First-principles data

Rh14IrCu (space group Amm2, orthorhombic) was studied in r2SCAN meta-GGA, where its DOS at E_F with SOC equals 1.41 per eV per atom and its cohesive energy E_c including the spin-orbit interaction equals 5.21 eV atom⁻¹.